Computed values

formula  system  functional  remark  total energy relative to the wurtzite structure [meV per formula unit]
magnesium-doped ZnO, rocksalt phase, doping level 50% of cation sites  zero external stress, random alloy modelled by one Zn₂₄Mg₂₄O₄₈ SQS  HSE06 on r²SCAN+rVV10 geometries  the same calculation in r2SCAN+rVV10 missed its lab check  41.2
zinc blende GaN with Sc on 41.7% of the cation sites  stress-free, one quasi-random Ga28Sc20N48 cell  DFT (LDA)  not checked against measurements  69.7